First-principles data

Formula; Space group; Case; Method; Valence band maximum below the vacuum level [eV]; measured
Cs2TlAs7; P212121; (110) surface; r2SCAN+rVV10; 3.2; -
(101̄0)-oriented hexagonal BiCsO₃ surface; P6₃/mmc, no. 194; -; r2SCAN+rVV10; 5.7; -
(101̄1)-oriented rhombohedral NiSrO₃ surface; R32, no. 155; non-spin-polarized; r2SCAN+U+rVV10; 4.7; -
Ga2Se5; Pnnm; (010) surface; r2SCAN; 5.7; -
(101)-oriented monoclinic Cd₂YBaLi₂NaSb₄ surface; P2₁/m, no. 11; -; r2SCAN; 3.3; -
Cu2MnSnO4; P2/m; (31-1) surface; r2SCAN; 4.5; -
Be2AlPSe2; P63mc; (10-10) surface; r2SCAN; 5.7; -
(0001)-oriented trigonal Al₄Co₂O₉ surface; P3̄c1, no. 165; non-spin-polarized; r2SCAN; 5.2; -
(001)-oriented triclinic Ga₃OBr₅ surface; P1̄, no. 2; -; r2SCAN+rVV10; 6.7; -
(110)-oriented tetragonal TaScO₄ surface; P4̄2₁m, no. 113; -; r2SCAN; 7.8; -
CdZnSbAs; P21/c; (001) surface; r2SCAN; 4.7; -
Bi6TeO12; R-3; (11-20) surface; r2SCAN; 5.3; -
(102)-oriented tetragonal AlIn₃N₄ surface; I4̄2m, no. 121; -; r2SCAN+rVV10; 5.4; -
(100)-oriented tetragonal TiZr₂GeO₈ surface; I4̄2m, no. 121; -; r2SCAN; 7.7; -
(111)-oriented cubic GeO₂ surface; Pa3̄, no. 205; -; r2SCAN; 8.0; -
(001)-oriented monoclinic Al₂In₂ZnHg₃Cs₄Te₁₂ surface; C2/c, no. 15; -; r2SCAN; 4.5; -
(101̄0)-oriented trigonal SnO surface; P31c, no. 159; -; r2SCAN+rVV10; 4.9; SnO (P4/nmm): ionisation energy 4.65 eV (film, p-type, measured in air, photoelectron spectroscopy in air)
(001)-oriented orthorhombic CdAgCsTe₂ surface; Pnma, no. 62; -; r2SCAN+rVV10; 4.6; -
(010)-oriented monoclinic Be₂LiBO₄ surface; Pc, no. 7; -; r2SCAN; 6.1; -
(100)-oriented tetragonal CdSe surface; P4₂/mnm, no. 136; -; r2SCAN; 6.1; CdSe (wurtzite, P63mc): ionisation energy 6.62 eV (photothreshold)
(010)-oriented monoclinic AuZn₃AgO₅ surface; Cm, no. 8; -; r2SCAN; 5.8; -
(001)-oriented orthorhombic HfSr₂O₄ surface; Pbca, no. 61; -; r2SCAN; 4.3; -
(100)-oriented tetragonal SnMg₂Te₄ surface; I4̄, no. 82; -; r2SCAN+rVV10; 5.5; -
(001)-oriented y-Y₂Si₂O₇ surface; -; -; r2SCAN; 7.5; -